At the r2SCAN meta-GGA level, a P dopant on a Si site neighboring interstitial F (P_{Si}–F_{i}) in zinc-blende GeSi (ordered alloy host, Cs-symmetric defect with charge 0) shows a defect bond length d_F-Si from a single-k-point calculation in the 64-site supercell of 1.809 angstrom, a mean P–Ge distance over 4 neighbors of the defect P atom in a 64-site cell with one k-point of 2.430 angstrom and a net integrated spin magnetization of 0 μ_B.